Computed values

Q: What does r2SCAN+rVV10 give for the (100) facet of AgSi₂P₃ (space group Cmc2₁)?
A: The surface energy is 0.86 J/m2.

Task: estimate the DFT (r2SCAN) result for the (10-2) facet of silicon phosphide (space group Pm) (remark: may be polar).
Answer: surface energy 0.78 J/m2

Q: What does DFT (r2SCAN) give for the (001) facet of AgGeSbSe₃ (space group Cc)?
A: The surface energy is 0.25 J/m2.

Q: What does DFT (PBEsol) give for the (100) facet of Tc₅Si₃ (space group I4/mcm)?
A: The surface energy is 2.47 J/m2.

Q: What does r2SCAN+rVV10 give for the (01-12) facet of HgSb₂ (space group P-3m1) (remark: perhaps lowered by a distortion)?
A: The surface energy is 0.45 J/m2.

Task: estimate the DFT (PBEsol) result for the (108) facet of Os₄AlSi₃ (space group P4/mmm).
Answer: surface energy 2.27 J/m2

Q: What does DFT (r2SCAN) give for the (201) surface of V3B2 (space group P4/mbm)?
A: The surface energy is 3.49 J/m2.

Task: estimate the r2SCAN+rVV10 result for the (0001) facet of Ag₂Zr(PO₄)₂ (space group P-3).
Answer: surface energy 0.55 J/m2